formula & system & method & remark & d_1,2 (cation layers numbered from the surface, mean of both surfaces) [Å] & d_2,3 (cation layers numbered from the surface, mean of both surfaces) [Å] & d_3,4 (cation layers numbered from the surface, mean of both surfaces) [Å] \\
\hline
freestanding (010)-oriented monoclinic ZrO$_{2}$ (P21/c) thin film with a thickness of 6 cation layers & HCl adsorbed on both faces, 2 per 27 Å² on each & r2SCAN+rVV10 & not checked against measurements & 2.611 & 2.625 & 2.615 \\